Computed values

PBEsol run on AcCuF₆ in No. 166, (112̄0) facet, 3.6 Å slab finished: VBM depth below vacuum = 8.2 eV
HSEsol run on Ti₅Au₂Al in No. 139, (100) facet, 4.0 Å slab (remark: doubtful: it includes the strain energy of another functional's geometry) finished: specific surface energy = 2.0 J/m²
r²SCAN run on K2YScTe8 in P422 finished: G_VRH = 17.95 GPa, polycrystalline Young's modulus (Hill) = 44.85 GPa, energy of mixing ΔE_mix (reference states: KScTe₄ and KYTe₄, both in space group P4/nbm) = 1.392 meV/atom, isotropic Poisson ratio (VRH) = 0.249, longitudinal sound velocity vl (polycrystalline) = 3.250 km s⁻¹, vt (polycrystal) = 1.877 km s⁻¹
r²SCAN run on Au₁₀Zn₂Bi in No. 2, neutral interstitial C (Cᵢ), relative to the pure elements, supercell of 26 atoms finished: formation energy = 3.4 eV
r²SCAN run on GeO₂ in No. 12 finished: G_VRH = 99.46 GPa, polycrystalline Young's modulus (Hill) = 255.2 GPa, isotropic Poisson ratio (VRH) = 0.283, longitudinal sound velocity vl (polycrystalline) = 7.460 km s⁻¹, vt (polycrystal) = 4.104 km s⁻¹, Debye temperature from elastic constants = 636.2 K; vs experiment: GeO2 (amorphous): Young's modulus = 43 GPa, Poisson's ratio = 0.21; GeO2 (rutile, P42/mnm): longitudinal speed of sound = 8.56 km/s (293 K, Hill average of single-crystal elastic constants, ultrasonic pulse), transverse speed of sound = 4.85 km/s (polycrystal); GeO2 (tetragonal, P42/mnm): shear modulus = 150 GPa (isotropic average), Debye temperature = 870 K
optB86b-vdW run on HfRhAs in No. 62, (001) facet, 11.3 Å slab (remark: doubtful: it includes the strain energy of another functional's geometry) finished: specific surface energy = 2.3 J/m²
HSEsol+SOC run on Ba₃Pd₃Cu, (001)-cut slab, about 15 Å thick, orientation given in the ordered crystal's axes, with rhodium in place of the outermost palladium finished: electronic density of states near the Fermi level (within about 0.2 eV) = 0.385 states/eV per atom
HSE06 run on AgZnPO₄ in No. 82, (100) facet, 7.7 Å slab finished: E_vac − E_CBM = 4.1 eV
rev-vdW-DF2 run on As3Se2 in C2/m finished: mean atomic volume = 22 A^3/atom
r²SCAN run on YPdZn4 in F-43m, Cu substituting for Pd, 1 in 4 finished: length of lattice vector a = 7.295 Å, average of the 16 shortest interatomic distances from the doping site = 3.044 Å, ΔV/V (per-atom volumes) = 0.112 %
r²SCAN run on Mg10Zn3Ga3 in P-62m, neutral Zn vacancy, 32-atom cell finished: electronic density of states near the Fermi level (within about 0.4 eV) = 0.351 states/eV per atom
HISS run on TlPS₃ in No. 71, neutral S antisite on the P site (S_P), 40-atom supercell finished: calculated maximum bandgap in the neighbourhood of the Fermi energy = 1.448 eV, calculated HOMO-LUMO energy gap ΔEHL = 1.409 eV, net μ_spin per cell = 1 Bohr magnetons, max. atomic spin moment ms = 0.223 Bohr magnetons
r²SCAN run on ordered Ge₀.₂₅Si₀.₇₅ in No. 59, (001) facet, slab thickness 16.4 Å, H-passivated (remark: doubtful: the cell's symmetry or starting geometry may have kept it from a lower structure) finished: surface energy γ relative to the bulk crystal and gas-phase H₂ = 0.618 J/m²
PBEsol run on ordered AgAlS₀.₅Se₁.₅ in No. 5, (100) facet, 5.4 Å slab finished: E_vac − E_CBM = 5.0 eV
r²SCAN run on Ca₂Au₃Ga₄Al in No. 21, In dopant on a Ga site (In_Ga) (site 2 of 3), 1 in every 12 substituted finished: electronic density of states near the Fermi level (within about 0.4 eV) = 0.387 states/eV per atom
optB86b-vdW run on ThSi2-type USi₂, (100) facet, 3.8 Å slab (remark: doubtful: it includes the strain energy of another functional's geometry) finished: specific surface energy = 2.1 J/m²
r²SCAN run on Ba₂HfFeO₆ in No. 225 finished: electronic density of states near the Fermi level (within about 0.4 eV) = 0.158 states/eV per atom, degree of spin polarisation around EF = 98.18 %, max. atomic spin moment ms = 3.481 Bohr magnetons
r²SCAN run on Zr4PtSi in P4/mcc finished: length of lattice vector a = 6.646 Å, c lattice constant = 5.412 Å, theoretical density = 8.169 g/cm³, nearest-neighbor distance averaged over all atoms = 2.788 Å, closest atom–atom distance = 2.706 Å
HSE06 run on TaRu₂Pt in No. 123, neutral Ta vacancy (V_Ta), relative to the pure elements, supercell of 32 atoms (remark: doubtful: it includes the strain energy of another functional's geometry) finished: formation energy = 6.3 eV
r²SCAN run on Ca₂Pd₆Si in No. 166, (0001) facet, 10.1 Å slab finished: electronic density of states near the Fermi level (within about 0.2 eV) = 0.297 states/eV per atom
r²SCAN+rVV10 run on Co₃Pt₄Cu in No. 123, (110) facet, 3.8 Å slab (remark: doubtful: it includes the strain energy of another functional's geometry) finished: specific surface energy = 2.5 J/m²
r²SCAN run on LaPtAuGa₂ in No. 67, Ir dopant on a Pt site (Ir_Pt), 1 in every 6 substituted finished: electronic density of states near the Fermi level (within about 0.4 eV) = 0.558 states/eV per atom
sX-LDA run on In₂GeS in No. 122 finished: calculated smallest direct gap = 0.190 eV
HSE06 run on BaRuPtO₆ in No. 149, (112̄0) facet, 5.3 Å slab finished: calculated E_gap = 1.9 eV
TM run on HfNiCuIn in No. 164, neutral Hf antisite on the Cu site (Hf_Cu), relative to the pure elements, supercell of 32 atoms (remark: doubtful: it includes the strain energy of another functional's geometry) finished: formation energy = 2.0 eV
LDA run on HfNbPtS₆ in No. 156, neutral Pt self-interstitial (Ptᵢ), 36-atom supercell finished: electronic density of states near the Fermi level (within about 0.4 eV) = 0.278 states/eV per atom
HSE06 run on Hf₃CuC in No. 63 finished: electronic density of states near the Fermi level (within about 0.2 eV) = 0.306 states/eV per atom
PET-OMAD-S (machine-learned potential) run on ordered ZnSnP₀.₅Sb₀.₅Bi in No. 1 finished: formation energy = 0.0 eV atom⁻¹
r²SCAN run on EuIrSn₂ in No. 63, (001) facet, 3.7 Å slab finished: specific surface energy = 1.0 J/m²
PBEsol run on Ga₈Sn in No. 139, (101) facet, 8.0 Å slab finished: nearest-neighbor distance averaged over all atoms = 2.755 Å, geometric slab thickness excluding atomic radii = 6.122 Å, closest atom–atom distance = 2.698 Å
r²SCAN run on CuGeP2, (110) film, about 8 Å thick (on the ordered crystal's own axes) finished: electronic density of states near the Fermi level (within about 0.2 eV) = 0.318 states/eV per atom
AM05 run on Cu₂CdGeSSe₃ in No. 8, (010) facet, 16.0 Å slab finished: VBM depth below vacuum = 5.1 eV